At the DFT (PBEsol) level, Cu₂InAlTe₄ (I4̄, No. 82) shows a bulk modulus of 54 GPa.

At the DFT (PBEsol) level, ZnTl₂SnAs₄ (I4̄2m, No. 121) shows a bulk modulus of 53 GPa.

At the MACE-MPA-0 (machine-learned potential) level, LaNiN (P4₂/mmc, No. 131) shows a bulk modulus of 110 GPa.

According to rVV10, SrMgAsI (R3̄m, No. 166) has a bulk modulus of 26 GPa.

According to PET-OMat-S (machine-learned potential), Ti₆IrBi (Pm3̄, No. 200) has a bulk modulus of 134 GPa.

At the DFT (PBEsol) level, SnCo₃Ge₂ (P6/mmm, No. 191) shows a bulk modulus of 171 GPa.

At the PET-OMat-S (machine-learned potential) level, Mg₂ScZrAu₂Cu₂ (P4̄m2, No. 115) shows a bulk modulus of 97 GPa.

At the HSE06 hybrid DFT level, gallium orthovanadate (GaVO₄) (Cmcm, No. 63) shows a bulk modulus of 112 GPa.

According to DFT (PBEsol), Ca₄MgS₅ (Immm, No. 71) has a bulk modulus of 64 GPa.

At the PET-OMAD-S+D3(BJ) (machine-learned potential) level, YScS₃ (C2/m, No. 12) shows a bulk modulus of 44 GPa.

According to DFT (PBEsol), In₂GaAsSb₂ (Imm2, No. 44) has a bulk modulus of 49 GPa.

At the DFT (PBEsol) level, MgCdZn₄Te₆ (Pmm2, No. 25) shows a bulk modulus of 46 GPa.

According to PET-OMat-S (machine-learned potential), LiSrSb (P4/nmm) has a bulk modulus of 33 GPa.

According to DFT (PBEsol), NbPt₃ (I4/mmm, No. 139) has a bulk modulus of 284 GPa.

At the SevenNet-0 (machine-learned potential) level, KLi2Bi (Pmmn) shows a bulk modulus of 18 GPa.

At the PET-OMAD-S (machine-learned potential) level, BaSr2S3 (Immm) shows a bulk modulus of 40 GPa.

According to DFT (PBEsol), CdCoCu₄O₆ (Pmm2, No. 25) (remark: not the ground state) has a bulk modulus of 87 GPa.

According to SevenNet-0 (machine-learned potential), CuHg₂GaSe₄ (I4̄, No. 82) has a bulk modulus of 49 GPa.

At the DFT (PBEsol) level, CuGaSn (Fmmm, No. 69) shows a bulk modulus of 81 GPa.

At the PET-OMat-S (machine-learned potential) level, V₃AuCu (I4mm, No. 107) shows a bulk modulus of 169 GPa.

At the DFT (PBEsol) level, Ta₄CN₃ (P2/m, No. 10) shows a bulk modulus of 357 GPa.

At the PET-MAD-S 1.6 (machine-learned potential) level, Ga3Al3B2As8 (R3m) shows a bulk modulus of 77 GPa.

According to PET-OMat-S (machine-learned potential), RbMgBiBr₆ (P312, No. 149) has a bulk modulus of 11 GPa.

According to MACE-MPA-0 (machine-learned potential), MgLaPdSi₂ (I4̄m2, No. 119) has a bulk modulus of 95 GPa.